DFT results

| Crystal | Symmetry | Case | Functional | Remark | CQ(¹⁴N) [MHz] | Integrated spin magnetization in the atom's Voronoi volume [electrons] |
|---|---|---|---|---|---|---|
| beta-silicon nitride | - | Hg-for-Si substitution, charge -3, spin 1/2, about Cs symmetry, nucleus: N with 3 Si at 1.74 to 1.75 Å, 3.33 Å from the atom with the most spin, mean of 2 alike | r2SCAN on HSE06 geometries | this charge is never the stable one | -2.40 | 0.028 |
| h-boron nitride | P6_3/mmc, No. 194 | complex of a N-on-B antisite defect and an Al-for-B substitution, at the measured lattice, charge +1, spin 1/2, about C1 symmetry, nucleus: N with 3 N at 1.34 to 1.40 Å, part of the defect and with the most spin | r2SCAN on HSE06 geometries | - | -5.83 | 0.444 |
| aluminum nitride | - | complex of a Zn-for-Al substitution and an Y-for-Al substitution, charge 0, spin 1/2, about Cs symmetry, nucleus: N with 3 Al at 1.85 to 1.87 Å and 1 Zn at 1.97 Å, 3.08 Å from the atom with the most spin, mean of 2 alike | r2SCAN on HSE06 geometries | - | 1.04 | 0.081 |
| disilicon dinitride oxide | Cmc2_1, No. 36 | complex of a N-on-O antisite defect and a N-on-O antisite defect, charge -1, spin 1/2, about Cs symmetry, nucleus: N with 2 Si at 1.70 Å, part of the defect and with the most spin | r2SCAN on HSE06 geometries | this charge is never the stable one | 5.06 | 0.775 |